{"compound": "Cs16Li16Co7O28(CO4)", "space_group": "P1", "method": "r2SCAN+U", "remark": "the magnetic order is undecided", "maximum local moment m_max [μB]": 2.96, "saturation magnetization [T]": 0.05, "E(lowest non-FM order) − E(FM) [meV per magnetic atom]": -5}
{"compound": "Bi4 K5 La1 Te10", "space_group": "C2/m", "method": "DD-RSH-CAM with spin-orbit coupling", "calculated Eg [eV]": 1.42}
{"compound": "Al4 As2 Si1 Te1", "space_group": "I-4", "method": "r²SCAN", "bulk modulus [GPa]": 67}
{"compound": "Ba1 Ca2 H6", "space_group": "P4/nmm", "method": "r²SCAN", "mass density [g/cc]": 2.77, "E_coh [eV/atom]": 2.88}
{"compound": "O6 Rb1 Ta1 Te1", "space_group": "P-31c", "method": "HSE06", "formation energy from the elements [eV/atom]": -1.93}
{"compound": "Gd2LuYSi2O10", "space_group": "P-1", "method": "a calculation of Ce³⁺'s light (r2SCAN+U ΔSCF and a learned potential's force constants)", "width of each of the two Ce³⁺ emission bands at 300 K [meV]": 363}
{"compound": "Cd3 Na14 O20 Sb4", "space_group": "P1", "method": "r²SCAN", "mass density [g/cc]": 4.83, "E_hull (compound itself excluded from the hull) [meV/atom]": 21, "E_coh [eV/atom]": 3.79}
{"compound": "In16 Pb1 S16 Se7(10-1) slab", "space_group": "P1", "method": "r²SCAN", "remark": "perhaps lowered by a distortion", "surface energy γ [J/m^2]": 0.38}
{"compound": "As2 Cd1 Sn2", "space_group": "R-3m", "method": "r2SCAN+rVV10", "formation energy from the elements [eV/atom]": -0.10}
{"compound": "Cr1 Nb5 Se8", "space_group": "Pm", "method": "r²SCAN", "volume [Å3/atom]": 21.9}
{"compound": "CsSr7Cu4(AsO4)7(SO4)", "space_group": "Pm", "method": "r2SCAN+U", "volume [Å3/atom]": 15.8}
{"compound": "InGa5O8F2", "space_group": "C2/m", "method": "rev-vdW-DF2", "mass density [g/cc]": 5.72, "E_hull (compound itself excluded from the hull) [meV/atom]": 45}